Formula & Symmetry & System & expt. & Functional & Remark & E_surf [J m-2] \\
\hline
HfZr2CN2 & P-3m1 & (10-10) surface, 11.2 Å film & - & r2SCAN meta-GGA & doubtful: it includes the strain energy of another functional's geometry & 2.8 \\
rhombohedral ordered LiTa0.5Nb0.5O3(11-20) surface & R-3, No. 148 & d_slab = 5.2 Å & - & DFT (PBE) & doubtful: it includes the strain energy of another functional's geometry & 0.8 \\
rhombohedral Ti3Nb3Bi2(10-10) surface & R32, No. 155 & d_slab = 4.3 Å & - & DFT (PBEsol) & - & 1.5 \\
tetragonal Ta2Co(101) surface & I4/mcm, No. 140 & d_slab = 9.7 Å & - & DFT (PBE) & - & 2.8 \\
tetragonal Zr2Au(100) surface & I4/mmm, No. 139 & d_slab = 6.6 Å & - & rev-vdW-DF2 & doubtful: it includes the strain energy of another functional's geometry & 1.9 \\
tetragonal Ni3Zn2Ga(110) surface & P4/mmm, No. 123 & d_slab = 3.9 Å & - & MACE-MPA-0 (machine-learned potential) & - & 1.4 \\
Cd2SeTe & P3m1 & (11-20) surface, 4.5 Å film & - & DFT (PBE) & - & 0.2 \\
cubic vanadium metal (V) & Im-3m, No. 229 & (110) surface plane, d_slab = 12.6 Å & V (bcc, Im-3m): mean surface energy = 2.5 J/m² & vdW-DF-C09 & - & 3.0 \\